RbCuBr3(010) in Pbcn, 6.1 Å film by GGA-PBEsol (remark: not the ground state) -> electron affinity (EA) 4.84 eV
ordered Sc0.25Ga0.25Al0.5N in Pm, neutral vacancy on the N sublattice (V_N) (next to 1 Al, 2 Ga and 1 Sc), 32-atom cell, from the pure elements by r²SCAN -> ΔE_f 3.74 eV
Na4Br3Cl in Pm-3m by MACE-MPA-0 (machine-learned potential) -> shear modulus (VRH average) 12.20 GPa, E_VRH 30.40 GPa, E_mix (ref. NaCl and NaBr, both Fm-3m) 6.377 meV per atom, ν_H 0.246, polycrystalline P-wave velocity 3.557 km s⁻¹, polycrystalline transverse sound velocity 2.064 km s⁻¹
Si3C, slab cut parallel to the (11-20) plane, about 8 Å thick, with Sn for the outermost Si by revPBE -> work function φ 3.87 eV
ZrTiSi4 in C2/m by GGA-PBEsol -> E_form -0.69 eV/atom
In2Ga2AlP5 in Cm, neutral P vacancy (site 5 of 5), 30-atom cell by GGA-PBEsol -> theoretical E_gap (HOMO-LUMO) 0.000 eV
α-NiS in P63/mmc, (11-20) surface, 5.1 Å film by LDA -> D(E) averaged from about 0.4 eV below to about 0.4 eV above E_F 0.752 states/eV per atom
NaBiSSe in R3m, (11-20) surface, 4.1 Å film by HSE06@PBE -> theoretical energy gap 2.92 eV